HSE06@PBE gives an ultrathin sheet of HfSSe (No. 12) (3L) a VBM depth below vacuum of 6.14 eV.

r²SCAN gives tetragonal VLaO4 (110) (film 5.3 angstroms in thickness) a VBM depth below vacuum of 7.41 eV.

r²SCAN gives CuBiSeO (100) (No. 129) (film 7.8 angstroms in thickness) a VBM depth below vacuum of 4.33 eV.

GGA-PBE predicts that ZnCdSb3I (010) (No. 9) (film 15.0 angstroms in thickness) has a VBM depth below vacuum of 4.64 eV.

r²SCAN predicts that AlN (110) (No. 216) (film 20.1 angstroms in thickness) has a VBM depth below vacuum of 5.83 eV. Experimentally, AlN (P63mc) has an ionisation energy of 9.5 eV (air-exposed epitaxial film, unchanged after sputter and anneal, synchrotron ARUPS).

PBE+D3(BJ) gives a sheet of BiSbS3 (Pnma) (1 layer) a VBM depth below vacuum of 5.82 eV.

r²SCAN predicts that the (100) surface of CeNi2GaAs (I4mm) (4.1 Å film) has a VBM depth below vacuum of 4.02 eV.

GGA-PBE gives AlInPSb (11-20) (No. 160) (film 8.5 angstroms in thickness) a VBM depth below vacuum of 5.08 eV.

RPBE predicts that the (100) surface of Si2CGe (Pmn21) (8.6 Å film) has a VBM depth below vacuum of 4.67 eV.

LDA gives vacancy-ordered double perovskite SnCs2I6 (111) (film 7.0 angstroms in thickness) a VBM depth below vacuum of 5.86 eV. When SnCs2I6 (Fm-3m) is measured, the ionisation energy is 5.92 eV (approximate value, X-ray photoelectron spectroscopy).

HSE06@PBE gives the (0001) surface of α-quartz SiO2 (P3121) (9.1 Å film) a VBM depth below vacuum of 9.76 eV. As measured, SiO2 (amorphous) has an ionisation energy of 9.4 eV.

GGA-PBEsol gives ZrHfO4 (100) (No. 59) (film 5.4 angstroms in thickness) a VBM depth below vacuum of 4.70 eV.

HSE gives the (001) surface of orthorhombic-I HfO2 (Pbca) (15.1 Å film) a VBM depth below vacuum of 8.23 eV.

HSE06@PBE gives ZnMgF4 (100) (No. 65) (film 13.4 angstroms in thickness) a VBM depth below vacuum of 10.85 eV.

GGA-PBE predicts that a (101)-oriented film of GeO2 (thickness ≈ 7 Å, S substituted for the outermost O) has a VBM depth below vacuum of 6.24 eV.

LDA predicts that hexagonal LaCl3 (0001) (film 10.8 angstroms in thickness) has a VBM depth below vacuum of 6.98 eV.

GGA-PBE gives orthorhombic ZnGeN2 (100) (No. 33) (film 13.8 angstroms in thickness) a VBM depth below vacuum of 5.45 eV.

r²SCAN predicts that HgCd2S2Te (11-20) (No. 156) (film 4.3 angstroms in thickness) has a VBM depth below vacuum of 5.85 eV.

GGA-PBE predicts that CdMgO2 (110) (No. 123) (film 9.2 angstroms in thickness) has a VBM depth below vacuum of 4.29 eV.

BLYP gives cubic InN (110) (film 14.1 angstroms in thickness) a VBM depth below vacuum of 4.91 eV.

GGA-PBEsol gives TiZrO4 (100) (No. 12) (film 10.3 angstroms in thickness) a VBM depth below vacuum of 6.06 eV.

HSE06@PBE predicts that an ultrathin sheet of Bi2SSeTe (No. 160) (2L) (remark: doubtful) has a VBM depth below vacuum of 5.96 eV.

rev-vdW-DF2 predicts that Ge3SSeTe (010) (No. 8) (film 8.0 angstroms in thickness) has a VBM depth below vacuum of 5.14 eV.

PBE+D3 predicts that Al2AsSb (11-20) (No. 156) (film 10.4 angstroms in thickness) has a VBM depth below vacuum of 5.05 eV.